Formula	System	Method	Remark	one-third of the trace of the ¹⁷O hyperfine tensor [MHz]	Oxygen-17 principal hyperfine parameter A of smallest magnitude [MHz]	¹⁷O hyperfine principal value (intermediate in magnitude) [MHz]	Largest-magnitude principal component of the oxygen-17 hyperfine interaction [MHz]
low-density amorphous InGaZnO4 (4.75 g/cm³)	O atom (neighbours Ga at 1.89 Å (which has 4 O), In at 2.10 Å (4 O), In at 2.14 Å (3 O); 2.63 Å from the defect) at an O vacancy holding one H (charge 0; as H on metal; the missing O was bonded to 2 In and 1 Ga; nearest metals Ga at 1.6 Å, In at 2.3 Å, In at 3.2 Å, Ga at 3.3 Å and In at 3.6 Å)	HSE06 on r²SCAN geometries	not checked against measurements; a learned potential made the glass; this form is never the stable one in HSE06	-115	-103	-103	-139